* YPt$_2$Si$_2$ (I4/mmm): DFT (LDA) formation energy -1.09 eV/atom
* AgCu$_2$I$_4$ (P-42m), +2.4% biaxial (001) strain at constant perpendicular cell length: hybrid DFT (HSE06) (remark: doubtful: the k-mesh, or the interpolation on it, may be too coarse) density of states within about 0.2 eV of the Fermi energy 0.834 states/eV per atom
* TiCuAl4 (I4/mmm): PET-MAD-S 1.6 (machine-learned potential) single-crystal elastic constant C44 52.91 GPa, isotropic Poisson ratio (VRH) 0.290
* MgZn$_3$S$_2$Se$_2$ (Fmm2), lattice fixed to that of MgCd$_3$S$_2$Se$_2$: DFT (r2SCAN) (remark: without LO-TO splitting) highest optical phonon frequency at Γ 246 cm⁻¹